Computed values

With PBEsol, we obtain for TiMoN2 in P-6m2 a lowest q = 0 optical phonon frequency ν_opt (minus sign if imaginary) of 246.8 cm-1.
With GFN1-xTB (tight binding), we obtain for Sn2Si3Ge5 in C2 a bulk modulus B0 of 74 GPa.
Calculations on Zn2GeS4 in I-42m with PBE yield a cell volume per atom of 22.1 Å^3/atom.
With r2SCAN, we obtain for a (010)-oriented Ga2AlAs3 surface in Imm2 (film thickness 12.1 Å) an IP of 5.37 eV.
Calculations on a (001)-oriented NiAl5 surface in P2/m (film thickness 6.6 Å) with PBEsol yield a DOS within ~0.2 eV of EF of 0.496 states/eV per atom.
With EAM (force field), we obtain for a (010)-oriented Al2Cu surface in Cmcm (film thickness 5.8 Å) a surface energy of 1.33 J/m^2.
Calculations on the (010) surface of SiGe2N4 in P21/m (7.6 Å film) with PBE0@PBE yield an IP of 7.13 eV.
Calculations on the (11-20) surface of pilsenite (Bi4Te3) in R-3m (6.7 Å film) with PBE+D3(BJ) (remark: doubtful: it includes the strain energy of another functional's geometry) yield a surface energy of 0.60 J/m^2.